Simulation summary

According to LDA, Al4 Cu1 In1 O8 (F-43m, no. 216) has a theoretical widest band gap in the vicinity of the Fermi level of 1.181 eV and a theoretical occupied-unoccupied gap of 0.000 eV.

At the r2SCAN level, Co1 W1 (11-20) (R-3m, no. 166) (slab thickness = 6.7 Å) shows a total magnetic moment per atom of 0.70 μ_B/atom.

At the HSE06 level, v_Ru (q = 0) in Ge2 Ru3 Sc3 Si1 (P-62m, no. 189) (27 atoms per supercell) shows a mean density of states in a window of roughly ±0.4 eV centred on EF of 0.247 states/eV per atom.

According to PBEsol, v_Ca (q = 0) in Ca2 Cu4 Ga2 La1 (C2/m, no. 12) (27 atoms per supercell) has a mean density of states in a window of roughly ±0.4 eV centred on EF of 0.589 states/eV per atom.

At the mBEEF level, As4 La8 P1 Se3 (R-3m, no. 166) shows a mean density of states in a window of roughly ±0.4 eV centred on EF of 0.378 states/eV per atom.

According to PBEsol, the (100) surface of CaFeIrP2 (I-4m2) (5.8 Å film) has a ⟨dNN⟩ of 2.337 Å and a film thickness (nucleus to nucleus) of 4.585 Å.

At the PBEsol level, Ge_Al in Al1 B2 Bi1 O6 (C2, no. 5) (on 1 of 4 sublattice sites) shows a length of lattice vector a of 7.185 Å, a lattice parameter b of 5.969 Å, a length of lattice vector c of 7.005 Å, an average of the 4 shortest interatomic distances from the doping site of 1.752 Å and a ΔV/V (per-atom volumes) of 1.220 %.

At the MACE-MPA-0 (machine-learned potential) level, Cu1 Sn4 (Ccce, no. 68) shows a K0 of 49 GPa.